gas-phase reaction Mg(NMe2)2 + H2O → Mg(NMe2)(OH) + HNMe2; ωB97M-V//PBE0-D3(BJ) (remark: not checked against measurements); 298 K reaction enthalpy -70.1 kJ/mol; reaction Gibbs free energy at 298 K and 1 bar -82 kJ/mol; reaction Gibbs free energy at 500 K and 1 bar -91 kJ/mol; reaction Gibbs free energy at 700 K and 1 bar -101 kJ/mol
gas-phase ligand exchange Al(CH3CH(CH3)O)(CH3)2 + Zn(C2H5)2 → Al(CH3CH(CH3)O)(C2H5)(CH3) + Zn(C2H5)(CH3); r2SCAN-D4//ωB97X-D3(BJ) (remark: not checked against measurements); ΔHr(T = 298 K) -0.9 kJ/mol
gas-phase reaction Hf(iPr)(NMe2)3 → HfH(NMe2)3 + propene; ωB97M(2)//PBE0-D3(BJ) (remark: not checked against measurements); 298 K reaction enthalpy 100.0 kJ/mol
the gas-phase reaction Sn(NHtBu)4 → Sn(NH2)(NHtBu)3 + Me2C=CH2; PBE0-D3(BJ) (remark: not checked against measurements); 298 K reaction enthalpy 69.0 kJ/mol; reaction entropy ΔSr (298 K, 1 bar) 201 J/(mol K)
gas-phase reaction Hf(CH3O)3Cp + SiF(OH)(OSiH3)2 → Hf(OSiF(OSiH3)2)(CH3O)2Cp + CH3OH, second reactant: a molecular model of a silanol beside a fluoride; surface modeled: silica; ωB97M-V//ωB97X-D3(BJ) (remark: not checked against measurements); ΔHr(T = 298 K) -39.7 kJ/mol; free enthalpy of reaction ΔrG at 100 °C and 1 bar -17.2 kJ/mol; free enthalpy of reaction ΔrG at 200 °C and 1 bar -11.4 kJ/mol; free enthalpy of reaction ΔrG at 300 °C and 1 bar -5.7 kJ/mol; free enthalpy of reaction ΔrG at 400 °C and 1 bar 0.0 kJ/mol
gas-phase ligand-exchange reaction ScBr₃ + SiH₂Cl₂ → ScBr₂Cl + SiH₂BrCl; CCSD(T)//ωB97X-D3(BJ) (remark: not checked against measurements); ΔHr(T = 298 K) 7.1 kJ/mol
gas-phase reaction Si(CH3)3(N(CH3)2) → Si(CH3)3(NCH3) + CH3; RPBE//PBE0-D3(BJ); ΔHr(T = 298 K) 296.9 kJ/mol
the gas-phase reaction Al(CH3)ClI → Al(CH3)I + Cl; CCSD(T)//PBE0-D3(BJ) (remark: not checked against measurements); ΔHr(T = 298 K) 486.9 kJ/mol
bimolecular gas-phase O-transfer step from Ru(C₆H₆) + N₂O to RuO(C₆H₆) + N₂; PW6B95-D3(BJ)//ωB97X-D3(BJ) (ωB97X-V for some structures) (remark: the same calculation in ωB97M-V missed its lab check on transition metals' reaction enthalpies); ΔHr(T = 298 K) -310.1 kJ/mol
protonolysis reaction ZnCl₂(g) + N₂H₄(g) → Zn(NH₂NH)Cl(g) + HCl(g); PBE0-D3(BJ)//ωB97X-D3(BJ); ΔHr(T = 298 K) 111.9 kJ/mol
gas-phase reaction Ta((CH3)3CN)(N(CH3)2)3 → TaH((CH3)3CN)(N(CH3)2)2 + CH3NCH2; PBE0-D3(BJ) (remark: not checked against measurements); ΔHr(T = 298 K) 194.5 kJ/mol; reaction entropy ΔS at T = 298 K and p = 1 bar 190 J/(mol K)
gas-phase reaction Ti(NMe2)3(NEt2) → TiH(NMe2)3 + EtN=CHMe; ωB97M-V//PBE0-D3(BJ) (remark: not checked against measurements); 298 K reaction enthalpy 162.9 kJ/mol; reaction Gibbs free energy at 298 K and 1 bar 110 kJ/mol; reaction Gibbs free energy at 500 K and 1 bar 71 kJ/mol; reaction Gibbs free energy at 700 K and 1 bar 31 kJ/mol
gas-phase reaction BH2(OSiMe3) → BH + SiMe3(OH); ωB97M(2)//PBE0-D3(BJ) (remark: not checked against measurements); 298 K reaction enthalpy 496.6 kJ/mol
gas-phase ligand-exchange reaction Al(CH₃)₂Cl + Si₂H₆ → AlH(CH₃)Cl + CH₃SiH₂SiH₃; PW6B95-D3(BJ)//ωB97X-D3(BJ) (remark: not checked against measurements); ΔHr(T = 298 K) 9.5 kJ/mol
gas-phase reaction Al(CH3CH(CH3)O)Cl2 → Al(CH3CH(CH3)O)Cl + Cl; RPBE//PBE0-D3(BJ) (remark: not checked against measurements); ΔHr(T = 298 K) 447.6 kJ/mol
gas-phase reaction Ir(C2H4)2Cp → Ir(C2H4)Cp + C2H4; r2SCAN-D4//PBE0-D3(BJ) (remark: not checked against measurements); ΔHr(T = 298 K) 209.8 kJ/mol
gas-phase reaction Sn(NMe2)2 → SnH(NMe2) + MeN=CH2; ωB97M(2)//PBE0-D3(BJ) (remark: not checked against measurements); 298 K reaction enthalpy 128.8 kJ/mol
gas-phase reaction Al(C2H5)2Cp → AlCp + CH3CH2CH2CH3; ωB97M(2)//PBE0-D3(BJ) (remark: not checked against measurements); ΔHr(T = 298 K) 7.7 kJ/mol
gas-phase reaction cyclo[C(CHCH3)CHCHCHCH] → cyclo[C(CCH2)CHCHCHCH] + H2; r2SCAN-D4//PBE0-D3(BJ) (remark: not checked against measurements); ΔHr(T = 298 K) 169.4 kJ/mol
gas-phase reaction Ru(PhEt)(chd) → Ru(chd) + PhEt, PhEt: ethylbenzene, chd: 1,3-cyclohexadiene; r2SCAN+rVV10//PBE0-D3(BJ) (remark: not checked against measurements); ΔHr(T = 298 K) 323.1 kJ/mol
protonolysis reaction IrF₆(g) + HCl(g) → IrClF₅(g) + HF(g); ωB97M-V//ωB97X-D3(BJ) (remark: this method missed its lab check on transition metals' reaction enthalpies; strong spin-orbit coupling is left out); ΔHr(T = 298 K) -28.1 kJ/mol; free enthalpy of reaction ΔrG at 100 °C and 1 bar -33.2 kJ/mol; free enthalpy of reaction ΔrG at 200 °C and 1 bar -34.6 kJ/mol; free enthalpy of reaction ΔrG at 300 °C and 1 bar -36.1 kJ/mol; free enthalpy of reaction ΔrG at 400 °C and 1 bar -37.6 kJ/mol
gas-phase ligand-exchange reaction TaF₅ + SiH₂Cl₂ → TaClF₄ + SiH₂ClF; PBE0-D3(BJ)//ωB97X-D3(BJ) (remark: not checked against measurements); ΔHr(T = 298 K) -11.5 kJ/mol
gas-phase reaction W(OiPr)5 → W(OH)(OiPr)4 + propene; r2SCAN-D4//PBE0-D3(BJ) (remark: not checked against measurements); 298 K reaction enthalpy 71.2 kJ/mol
gas-phase reaction Al(EtCp)(CH3)2 → AlH(CH3)2 + cyclo[C(CHCH3)CHCHCHCH]; rev-vdW-DF2//PBE0-D3(BJ) (remark: the same calculation in ωB97M-V missed its lab check); ΔHr(T = 298 K) 156.5 kJ/mol